## La2 O4 Zn1 [I4/mmm, no. 139]
PBE+D3(BJ) results
remark: doubtful
orientationally averaged effective hole mass (harmonic average): 0.673 m0

## Ge1 O12 Si4 Sn1 [C2, no. 5]
GGA-PBE results
remark: doubtful
orientationally averaged effective hole mass (harmonic average): 3.178 m0

## C3 Ca2 Cd1 N6 [C2/m, no. 12]
r²SCAN results
orientationally averaged effective hole mass (harmonic average): 1.113 m0

## KLiTa2O6 [R3]
GGA-PBE results
orientationally averaged effective hole mass (harmonic average): 1.646 m0

## La1 O6 Sc2 Y1 [Cm, no. 8]
GGA-PBEsol results
orientationally averaged effective hole mass (harmonic average): 1.797 m0

## Be1 Mg1 O2 [Cm, no. 8]
r²SCAN results
orientationally averaged effective hole mass (harmonic average): 1.208 m0

## Ag1 Br2 Cl4 Cs2 In1 [I4/mmm, no. 139]
GGA-PBEsol results
orientationally averaged effective hole mass (harmonic average): 0.516 m0
Voigt–Reuss–Hill shear modulus: 11.59 GPa
aggregate Young's modulus Y (VRH): 30.86 GPa
maximum phonon frequency at Γ (simulation cell): 243.9 1/cm
Poisson's ratio (Voigt–Reuss–Hill average): 0.331
polycrystalline longitudinal sound velocity: 3.214 km/s

## Ge7 S2 Se5 Sn1 Te1 [Pm, no. 6]
rev-vdW-DF2 results
orientationally averaged effective hole mass (harmonic average): 0.477 m0
enthalpy of mixing ΔH_mix from the Pm end members SnGe7Se5Te3 and SnGe7Se5S3: 1.582 meV atom⁻¹

## O1 Sn1 [Pmn21, no. 31], 2D sheet, 1L
SCAN results
orientationally averaged effective hole mass (harmonic average): 0.990 m0

## Hf1 O8 Si2 Sn1 [Cm, no. 8]
GGA-PBEsol results
orientationally averaged effective hole mass (harmonic average): 3.785 m0

## La4 O12 Si1 Zr2 [R-3, no. 148]
GGA-PBEsol results
remark: doubtful
orientationally averaged effective hole mass (harmonic average): 1.194 m0

## ordered WS0.5Se1.5 [P21/m, no. 11], 2D sheet, 2-layer stack
GLLB-SC results
remark: doubtful
orientationally averaged effective hole mass (harmonic average): 0.435 m0

## Al3 As2 P1 [Imm2, no. 44]
GGA-PBE results
orientationally averaged effective hole mass (harmonic average): 0.268 m0
Voigt–Reuss–Hill shear modulus: 42.19 GPa
aggregate Young's modulus Y (VRH): 106.0 GPa

## Al8 S2 Se3 Te3 [Pm, no. 6]
PBE+D4 results
orientationally averaged effective hole mass (harmonic average): 0.326 m0

## Ga6AsP3Sb2 [P1]
GGA-PBEsol results
orientationally averaged effective hole mass (harmonic average): 0.107 m0
enthalpy of mixing ΔH_mix from the Imm2 end members Ga3As2Sb and Ga3P2Sb: 1.578 meV atom⁻¹

## Mg1 Se3 Sn4 Te2 [Cm, no. 8]
GGA-PBE results
remark: doubtful: the gap is so narrow that the bands may be inverted
orientationally averaged effective hole mass (harmonic average): 0.107 m0